DFT results

At the r²SCAN+rVV10 level, the reaction Ru(tmm)(CO)3 → Ru(tmm)(CO)2* + CO* (Ru(tmm)(CO)3 = tricarbonyl(trimethylenemethane)ruthenium) at a full inhibitor layer of (tert-butyl)(dimethylamino)dimethylsilane (bound by SiMe2(tBu)(NMe2) → SiC8H20N* + ½ H2; 1.9 per nm²), less one molecule per cell, on clean (0001) facet of Ru (supercell area of 1.57 nm²) (remark: an unconfirmed saddle) shows a shorter forming-or-breaking Ru-C distance at the TS of 2.33 Å, a max of the two reacting Ru-C distances at the TS of 2.54 Å and a d(Ru–Ru) of the reacting atoms at the TS of 2.81 Å.